Ru in Fm-3m, Rh on Ru's site at the intrinsic stacking fault on (111)
functional: r2SCAN (VASP)
remark: not checked against measurements
segregation energy at the site closest to the fault plane (negative = bound): 0.214 eV
minimum segregation energy among sites near the fault, negative if attractive: -0.019 eV

yttrium-doped wurtzite GaN (8.33% of cation sites), (0001) film, in-plane biaxial strain +3%, a single quasi-random Ga44Y4N48 configuration
functional: r2SCAN+rVV10
average Bader charge of Ga: 1.64 e
average Bader charge of Y: 2.02 e
average Bader charge of N: -1.67 e